[RPBE//rev-vdW-DF2] reaction Ru(EtCp)2* → Ru(EtCp)* + (EtCp)* on Ru(10-11) (remark: this method puts whole depositions too far uphill): reaction energy with each species adsorbed separately = -2.27 eV
[HSE06 on r2SCAN geometries] a-InGaZnO4 (cooling rate 3 K/ps), O atom (bonded to 3 In and 1 Ga; 2.61 Å from the defect) at interstitial H (charge -1; as a hydroxyl; nearest metals In at 2.5 Å, Zn at 2.6 Å, In at 2.6 Å, Ga at 2.8 Å and Zn at 2.8 Å) (remark: such values missed their lab check; a learned potential made the glass; it may ionize in a larger cell; metals trap two of the electrons, and in HSE06 such forms are almost never as stable as charge +1): nuclear quadrupole coupling constant C_Q of ¹⁷O = -1.90 MHz
[optB88-vdW//rev-vdW-DF2] SiH3(ads) → SiH2(ads) + H(ads) on the Ni(111) surface (remark: the same calculation in rev-vdW-DF2 missed its lab check): transition-state energy relative to the adsorbed reactant = 0.04 eV
[PBEsol at r2SCAN's lattice] monoclinic HfO2 [P21/c], Si on Hf's site next to Y on Hf's site, charge -1, C1 symmetry, local vibrational mode: the 2nd highest of 3, mainly a stretch of O-Si (remark: its lab check passed, but had no case like this; the structure may be metastable in r2SCAN): harm. freq. = 870 cm⁻¹